First-principles data

Formula & Space group & Case & Functional & Remark & Effective mass of electrons [m0] \\
\hline
AuC2N3 & Cmcm, orthorhombic & - & rev-vdW-DF2 & - & 0.27 \\
delafossite AgInO2 & R-3m, rhombohedral & -3% biaxial strain parallel to (11-20), zero out-of-plane strain & HSE06 & - & 0.37 \\
MgAg2SnS4 & P-42m, tetragonal & - & LDA & - & 0.11 \\
MgCdHg4S6 & Cm, monoclinic & uniaxial strain ε = +1.6% along [100] & PBEsol & - & 0.05 \\
C6H9N5Pd & P-1, triclinic & under an applied pressure of 4 GPa & r2SCAN+D3(BJ) & doubtful & 4.05 \\
C6H4Br2O2Se & Pc, monoclinic & under an applied pressure of 0.5 GPa & r2SCAN+D3(BJ) & doubtful & 1.05 \\
C4H5N3O2 & P1, triclinic & - & SOGGA & doubtful & 2.93 \\
C4H7BrINTe2 & Cc & at 6 GPa & LDA & - & 1.50 \\
CCl3F3Sn & C2/m & - & r2SCAN+rVV10+SOC & doubtful & 2.36 \\
CuH & P63mc, hexagonal & (0001) in-plane biaxial strain of -1.2% & PBEsol+D3 & - & 0.44 \\
AlGaS2Se & Cmc21, orthorhombic & (010) in-plane biaxial strain of -1.6% & vdW-DF-cx & - & 0.51 \\
CdHgZn3Se5 & Imm2, orthorhombic & (001) in-plane biaxial strain of +2% & PBEsol+D3 & - & 0.06 \\
Ca2HfO4 & I4/mmm, tetragonal & - & PBEsol & - & 0.51 \\
Ga4TaNb3O16 & C2, monoclinic & -3.6% strain along [001], no Poisson relaxation & r2SCAN & - & 1.31 \\
PbCd2SeTe2 & Cm, monoclinic & - & WC & - & 0.33 \\
C8H4As2 & P21/c, monoclinic & - & HSE06+D3 & doubtful & 1.54 \\
LiCa2AgCl6 & R3, rhombohedral & - & LDA & - & 0.46 \\
BaSr2Ti3O9 & P-3m1, trigonal & (0001) in-plane biaxial strain of +2.4% & mBJ & - & 0.82 \\
KBa2O6I & Fm-3m, cubic & - & BEEF-vdW & - & 0.57 \\
Sn2H2Cl4 & P21/c & - & rVV10 & - & 1.38 \\
C2I4O2Pt2 & C2/c & -2.25% biaxial strain in the (001) plane, other dimensions held & rVV10 & - & 1.29 \\
YbCl2 & P-3m1, trigonal & - & HSE06+D3 & - & 0.39 \\
Ag2ScGaS4 & I-42m, tetragonal & - & MVS & doubtful & 1.34 \\
Cs2NaScCl6 double perovskite & Fm-3m & - & LDA & doubtful: the result may have an error that comes from the set-up or the analysis & 2.01 \\
CGa4Cl6O & R3m, rhombohedral & - & HSE06+D3 & - & 0.98 \\
NbSI2 & C2, monoclinic & - & rev-vdW-DF2 & - & 0.51 \\
C9H7P3 & P-1, triclinic & +2% biaxial strain parallel to (001), zero out-of-plane strain & rVV10 & doubtful & 1.69 \\
C4H10N4Se2 & P-1, triclinic & under an applied pressure of 4 GPa & HSE06+D3 & - & 2.03 \\
Be2Si2P3Bi & C2, monoclinic & - & sX-LDA & - & 0.22 \\
CsAs4N3O6 & P6/mmm, hexagonal & shear strain of +3.6% between the [1-100] and [11-20] directions & PBEsol & - & 0.44 \\
Mn4Si7 & P-4c2 & +0.8% uniaxial strain along [001] & HSE06 & - & 1.41 \\
CaMgMo2N6 & P1, triclinic & (010) in-plane biaxial strain of +2% & PBEsol & doubtful: it relaxed to a cell whose proportions differ from the given one's by over 8% & 0.75 \\